| crystal | space group | case | functional | remark | result |
|---|---|---|---|---|---|
| Ag<sub>2</sub>In | - | (101)-oriented film, parent-cubic {610} orientation, thickness of about 8 Å, with replacement of the outermost indium by tin | DFT (PBEsol) | doubtful | mean density of states in a window of roughly ±0.2 eV centred on E<sub>F</sub> 0.368 states/eV per atom |
| Fe5GaAl4 | P4/mmm | - | DFT (r2SCAN) | doubtful: it relaxed to a cell whose proportions differ from the given one's by over 8% | mean density of states in a window of roughly ±0.2 eV centred on E<sub>F</sub> 0.834 states/eV per atom; spin polarization near the Fermi level -54.04 %; single-crystal elastic constant C11 11.92 GPa; single-crystal elastic constant C12 256.0 GPa; single-crystal elastic constant C13 44.96 GPa; single-crystal elastic constant C33 219.5 GPa |
| Ta<sub>3</sub>Mo<sub>3</sub>C<sub>4</sub> | P4mm | - | hybrid DFT (HSE06) | - | mean density of states in a window of roughly ±0.2 eV centred on E<sub>F</sub> 0.429 states/eV per atom |
| (110) NiCuAl<sub>2</sub> surface | Fm-3m | 10.3 Å thick film | hybrid DFT (HSE06) | - | mean density of states in a window of roughly ±0.2 eV centred on E<sub>F</sub> 0.295 states/eV per atom |
| (101) NbPt<sub>3</sub>Al<sub>2</sub> surface | P4/mmm | 13.7 Å thick film | DFT (r2SCAN) | - | mean density of states in a window of roughly ±0.2 eV centred on E<sub>F</sub> 0.506 states/eV per atom |
| (10-10) Y<sub>2</sub>IrGa<sub>3</sub> surface | P6<sub>3</sub>/mmc | 4.7 Å thick film | DFT (PBEsol) | - | mean density of states in a window of roughly ±0.2 eV centred on E<sub>F</sub> 0.869 states/eV per atom |
| (100) CaCuSn surface | P4/nmm | 11.1 Å thick film | r2SCAN+D3(BJ)-ATM | - | mean density of states in a window of roughly ±0.2 eV centred on E<sub>F</sub> 0.346 states/eV per atom |
| MgZr2 | - | (10-11) film, about 14 Å thick | hybrid DFT (HSE06) | - | mean density of states in a window of roughly ±0.2 eV centred on E<sub>F</sub> 0.632 states/eV per atom |
| (10-11) Ta<sub>7</sub>Rh<sub>6</sub> surface | R-3m | 13.3 Å thick film | MVS | - | mean density of states in a window of roughly ±0.2 eV centred on E<sub>F</sub> 0.959 states/eV per atom |
| (110) ordered Zr<sub>0.8</sub>Ti<sub>0.2</sub>In surface | P4/mmm | 8.7 Å thick film | r2SCAN+SOC | - | mean density of states in a window of roughly ±0.2 eV centred on E<sub>F</sub> 0.971 states/eV per atom |
| HfTaSe<sub>2</sub>Te<sub>2</sub> | C2/m | 2D form, 2-layer-thick film | r2SCAN+D3(BJ) | doubtful | mean density of states in a window of roughly ±0.2 eV centred on E<sub>F</sub> 0.477 states/eV per atom |
| Y<sub>2</sub>Cu<sub>2</sub>O<sub>5</sub> | C2/m | - | MS-B86bl | - | mean density of states in a window of roughly ±0.2 eV centred on E<sub>F</sub> 0.287 states/eV per atom |
| Co2PtNi2 | C2/m | (001) surface, 4.0 Å film | hybrid DFT (HSE06) | doubtful: the run may have ended in a false, metastable or unconverged electronic or spin state | mean density of states in a window of roughly ±0.2 eV centred on E<sub>F</sub> 0.311 states/eV per atom; spin polarization near the Fermi level -18.69 %; maximum local spin moment 2.170 Bohr magnetons |
| (11-20) VWTaC<sub>3</sub> surface | P3m1 | 9.2 Å thick film | DFT (PBEsol) | - | mean density of states in a window of roughly ±0.2 eV centred on E<sub>F</sub> 0.453 states/eV per atom |
| (001) TaTi<sub>4</sub>C<sub>5</sub> surface | I4/m | 4.3 Å thick film | r2SCAN+SOC | - | mean density of states in a window of roughly ±0.2 eV centred on E<sub>F</sub> 0.316 states/eV per atom |
| ZrAuGa | - | (110)-oriented film, ca. 13 Å thick, outermost gallium exchanged for indium | DFT (PBEsol) | - | mean density of states in a window of roughly ±0.2 eV centred on E<sub>F</sub> 0.662 states/eV per atom |
| Sc<sub>2</sub>As | P4/nmm | - | TASK | - | mean density of states in a window of roughly ±0.2 eV centred on E<sub>F</sub> 0.703 states/eV per atom |
| RhPd2In6 | P-3m1 | (11-20) surface, 8.9 Å film | DFT (r2SCAN) | doubtful | mean density of states in a window of roughly ±0.2 eV centred on E<sub>F</sub> 0.472 states/eV per atom |
| HfTi2Si2 | P4/mbm | (100) surface, 10.3 Å film | DFT (PBEsol) | - | mean density of states in a window of roughly ±0.2 eV centred on E<sub>F</sub> 0.936 states/eV per atom |
| (010) Hf<sub>2</sub>TiMoN<sub>2</sub> surface | Amm2 | 11.2 Å thick film | DFT (r2SCAN) | - | mean density of states in a window of roughly ±0.2 eV centred on E<sub>F</sub> 0.574 states/eV per atom |
| (110) Au<sub>3</sub>Ag<sub>7</sub> surface | C2/m | 7.8 Å thick film | DFT (LDA) | - | mean density of states in a window of roughly ±0.2 eV centred on E<sub>F</sub> 0.303 states/eV per atom |
| (0001) TaCo<sub>3</sub> surface | P6<sub>3</sub>/mmc | 4.1 Å thick film | DFT (r2SCAN) | - | mean density of states in a window of roughly ±0.2 eV centred on E<sub>F</sub> 0.758 states/eV per atom; spin polarization near the Fermi level -63.19 %; maximum local spin moment 1.294 Bohr magnetons |
| ScPtPdIn | F-43m | (110) surface, 6.9 Å film | hybrid DFT (HSE06) | - | mean density of states in a window of roughly ±0.2 eV centred on E<sub>F</sub> 0.393 states/eV per atom |
| (100) SrAgAl<sub>2</sub>Si surface | Imm2 | 4.2 Å thick film | hybrid DFT (HSE06) | - | mean density of states in a window of roughly ±0.2 eV centred on E<sub>F</sub> 0.358 states/eV per atom |
| (10-10) Au<sub>5</sub>Cu surface | P-62m | 4.2 Å thick film | r2SCAN+SOC | - | mean density of states in a window of roughly ±0.2 eV centred on E<sub>F</sub> 0.247 states/eV per atom |
| (11-20) Sr<sub>6</sub>Pt<sub>2</sub>Au surface | P-31m | 14.8 Å thick film | hybrid DFT (HSE06) | doubtful | mean density of states in a window of roughly ±0.2 eV centred on E<sub>F</sub> 0.415 states/eV per atom |
| BaCoNiP<sub>2</sub> | - | (100)-oriented film, ca. 8 Å thick, outermost barium exchanged for calcium | hybrid DFT (HSE06) | - | mean density of states in a window of roughly ±0.2 eV centred on E<sub>F</sub> 0.332 states/eV per atom |
| (010) NbRh surface | P2<sub>1</sub>/m | 13.6 Å thick film | hybrid DFT (HSE06) | - | mean density of states in a window of roughly ±0.2 eV centred on E<sub>F</sub> 0.702 states/eV per atom |
| (101) Y<sub>2</sub>Pd<sub>2</sub>Ga surface | P4/mbm | 11.5 Å thick film | DFT (r2SCAN) | - | mean density of states in a window of roughly ±0.2 eV centred on E<sub>F</sub> 0.585 states/eV per atom |
| YPt2In | P21/m | (010) surface, 4.4 Å film | hybrid DFT (HSE06) | doubtful | mean density of states in a window of roughly ±0.2 eV centred on E<sub>F</sub> 0.358 states/eV per atom |
| (11-20) Ba<sub>2</sub>NiGe surface | R3m | 4.3 Å thick film | hybrid DFT (HSE06) | - | mean density of states in a window of roughly ±0.2 eV centred on E<sub>F</sub> 0.677 states/eV per atom |
| (11-20) ScZr<sub>2</sub>Rh<sub>4</sub>Zn surface | R-3m | 6.7 Å thick film | hybrid DFT (HSE06) | - | mean density of states in a window of roughly ±0.2 eV centred on E<sub>F</sub> 0.525 states/eV per atom |